Formula & Space group & Case & Functional & Remark & Result & lab value \\
\hline
SrPbZrRuO6 & Pmmm & - & PBE & - & heat of formation -2.09 eV/atom & - \\
pyrite-type ZnSe2 & Pa-3 & - & LDA & - & cell volume per atom 19.6 Å³ per atom & - \\
RhCo & P-6m2 & - & r2SCAN & - & density of states at the Fermi level 0.713 states/eV per atom; ⟨vF⟩ 4.905 10⁵ m/s; spin polarization near the Fermi level -50.53 %; largest local magnetic moment (spin contribution) 2.179 μB & - \\
Al2Mo3Ti3C4 & P3m1, #156 & biaxially strained by +2% in the (10-10) plane & PBE & - & cell volume per atom 12.8 Å³ per atom & - \\
TiWSi2 & Pm, #6 & - & PET-MAD-S 1.6 (machine-learned potential) & doubtful: it relaxed to a cell whose proportions differ from the given one's by over 8% & cell volume per atom 14.3 Å³ per atom & - \\
Sb2SeTe2 & - & nanosheet, -1.5% uniaxial strain along the shortest lattice vector & PBEsol & doubtful & valence band maximum below the vacuum level 4.87 eV & - \\
Ge2Y2Te5 & P-3m1, #164 & - & r2SCAN+rVV10 & - & orientationally averaged effective hole mass (harmonic average) 1.556 m₀ & - \\
tetragonal HfO2 & - & biaxially strained by +4.5% in the (001) plane & AM05 & doubtful & orientationally averaged effective hole mass (harmonic average) 1.292 m₀ & - \\
PtPdSi2 & P21/m, #11 & lattice parameters set to PdNiSi2 values & PBE & - & N(E) within ~0.2 eV of EF 0.263 states/eV per atom & - \\
Pd3Gd & Pm-3m, #221 & - & r2SCAN & doubtful & N(E) within ~0.2 eV of EF 0.336 states/eV per atom; spin polarization near the Fermi level -1.50 % & - \\
SnO2 & P6222 & - & GW (G0W0@PBE) & - & computed smallest valence-to-conduction band gap at the same k-point 4.013 eV & SnO2 (P42/mnm): band gap = 3.6 eV (bulk) \\
SnHfMg2O6 & P4/mmm, #123 & - & SevenNet-0 (machine-learned potential) & - & cell volume per atom 13.2 Å³ per atom & - \\